Calculated properties

Co3TiS5 (P2_1/c, #14); r²SCAN+rVV10; heat of formation -0.82 eV/atom
Co3Se4 (C2/m), (20-1) surface; DFT (PBEsol); specific surface energy 0.32 J m⁻²
Fe3MoO6 (Ia-3, #206); HSE06 hybrid DFT; calculated direct band gap 1.06 eV; ρ 5.57 g/cm³
Na2RhH2 (I4/mmm, #139); r²SCAN+rVV10; net magnetization 0.00 μB per atom
Na2WTcO6 (P2_1/c, #14); HSE06 hybrid DFT; net magnetization 0.00 μB per atom
ZnScO (P2_1/c, #14); r2SCAN meta-GGA; ρ 5.01 g/cm³; energy relative to competing phases 78 meV/atom; cohesive energy (E_coh) 5.01 eV/atom; electronic DOS g(E_F) 0.28 per eV per atom
SrMnGeO5 (P212121); r²SCAN+U; highest magnetic moment on any atom 2.45 μ_B; saturation magnetization 0.32 T; energy of the lowest non-ferromagnetic order relative to the ferromagnetic state 1 meV per magnetic atom
TiCu2Au (Pmmn); r2SCAN meta-GGA; calculated electronic band gap 0.00 eV
YHf3N3 (P2_1/m, #11); r2SCAN meta-GGA; net magnetization 0.00 μB per atom
Rh3SbTe5 (Pnma, #62); r²SCAN+rVV10; heat of formation -0.49 eV/atom
K2Mn7Fe4O20(OH)2 (P-1, #2); r²SCAN+U; B_0 138 GPa
LaInGa2O6 (P-31m, #162); r2SCAN meta-GGA; ρ 5.96 g/cm³; energy relative to competing phases 280 meV/atom; cohesive energy (E_coh) 5.11 eV/atom